Calculated properties

| crystal | space group | system | method | remark | result |
|---|---|---|---|---|---|
| substrate-free ZrO2 film 2 cation layers thick, cut parallel to the (001) plane of the tetragonal P42/nmc crystal | - | Miller indices based on a 3.6 × 3.6 × 5.2 Å unit cell, relaxed in-plane lattice constants, areas taken before relaxation, unpassivated | r²SCAN+rVV10 | not checked against measurements; the k-mesh can miss a band edge | mean IE of the two faces 8.59 eV; E_ea averaged over the two sides 3.51 eV; calculated energy gap (counting any surface states) 5.08 eV |
| H-terminated Si(100)-(2×1) (one H per dimer atom) | - | surface Si atom (bonded to H and 2 Si, and to C of the adsorbate; 0.1 Å above the adsorbate-free surface's top heavy atom) beside reacted GaMe3 (split into C2H6Ga (on Si) and CH3 (on Si)), adsorbed at an areal density of 0.85/nm² | r²SCAN on r²SCAN+rVV10 geometries | other products may be lower | Bader charge on Si in the ground state 1.35 e; Bader charge of Si with the core hole (hole charge included) 0.07 e |
| MgO | Fm-3m | (311) surface, 16.4 Å slab, relaxed in the 1×1 cell, cut between atomic planes 0.63 Å apart, with O outermost on one side and Mg on the other, on the side cut with O outermost, for the Mg atom 1.66 Å below the outermost atom | r2SCAN meta-GGA | may depend on the slab's thickness | atomic displacement along the outward surface normal from the bulk-truncated position 0.12 Å; lateral atomic relaxation from the bulk-truncated position 0.05 Å; partial charge from Bader analysis 1.68 e; shortest Mg-O interatomic distance 2.048 Å; magnetic moment on the atom 0.00 μB |
| gaseous ZnCl | - | name: zinc monochloride | CCSD(T)//ωB97X-D3(BJ) | not checked against measurements | first vertical ionization energy 8.97 eV; adiabatic ionization potential 8.87 eV; vertical electron affinity 1.94 eV; adiabatic electron affinity 2.15 eV; anion vertical detachment energy 2.61 eV |